crystal  space group  functional  highest phonon energy ħω_max [meV]
AlZn2CaSi  Imm2  r2SCAN  46